Simulation summary

We ran DFT (r2SCAN) on Ag2 Al1 Sn1 in P4/mmm, #123 and found that its nearest neighbours (Ag–Al) is 2.77 Å and its nearest neighbours (Sn–Sn) is 3.00 Å.
We ran r2SCAN+rVV10 on Br3 H2 K3 in C2/m, #12 and found that its nearest neighbours (H–H) is 0.75 Å, its nearest neighbours (K–H) is 2.83 Å, its nearest neighbours (H–Br) is 2.93 Å and its nearest neighbours (K–Br) is 3.23 Å.